Computed values

When Te8 Ti3 W1 (space group No. 44) is calculated with rev-vdW-DF2, the density is 6.990 g/cc, the ⟨dNN⟩ is 2.766 Å, the lattice parameter a is 3.665 Å, the cell length b is 27.35 Å, the c lattice constant is 6.390 Å and the average distance from the Ti site to its 6 nearest neighbors is 2.781 Å.
When Au2 Cu1 I1 S3 Te1 (space group No. 8) is calculated with GGA-PBE, the wavenumber of the lowest-lying optical phonon at the Brillouin zone centre (negative if imaginary) is 11.62 1/cm.
We ran GGA-PBE on CuPt-ordered In0.5Ga0.5As (space group No. 160) (biaxially strained by -1% in the (0001) plane) and found that its strain energy Es is 1.942 meV/atom and its mean in-plane normal stress in the tension-positive convention is -1.189 GPa.
We ran GGA-PBEsol on Ni1 V1 Zn1 (space group No. 44) and found that its formation energy per atom is -0.07 eV atom⁻¹.
When ordered Sn0.5Ge2.5N4 (space group No. 166) (biaxially strained by -1.6% in the (11-20) plane) is calculated with r²SCAN, the mean atomic volume is 10.2 Å³/atom.
When Cr1 Se4 V1 (space group No. 74) (under 2 GPa pressure) is calculated with MACE-MPA-0 (machine-learned potential), the mean atomic volume is 20.3 Å³/atom.
We ran mBJ on ordered Ge0.5Si0.5O2 (space group No. 65) and found that its CBM effective mass is 0.39 m₀.
We ran GGA-PBEsol on Cu2 Mn1 Sn1 Te4 (space group No. 121) and found that its mean atomic volume is 28.2 Å³/atom.
We ran DFT-LDA on Ba2 O6 Ti1 Zr1 (space group No. 123) and found that its lattice parameter a is 4.064 Å, its c lattice constant is 8.059 Å, its density is 6.359 g/cc, its ⟨dNN⟩ is 2.152 Å, its minimum distance from Zr to its nearest neighbors is 2.032 Å and its first-shell Zr bond distance (max.) is 2.110 Å.
We ran PET-OMat-S (machine-learned potential) on FeSi (iron monosilicide) (space group No. 225) (remark: not the ground state) and found that its mean atomic volume is 12.8 Å³/atom.
We ran GGA-PBE on Co2 Fe1 Te4 (space group No. 12) (under 2.5 GPa pressure) and found that its lattice parameter a is 12.34 Å, its cell length b is 3.839 Å, its c lattice constant is 6.596 Å, its density is 8.440 g/cc, its ⟨dNN⟩ is 2.541 Å and its minimum distance from Te to its nearest neighbors is 2.518 Å.
When Bi2 Fe1 Mn1 O6 (space group No. 146) (biaxially strained by -3% in the (0001) plane) is calculated with SevenNet-l3i5 (machine-learned potential), the mean atomic volume is 12.2 Å³/atom.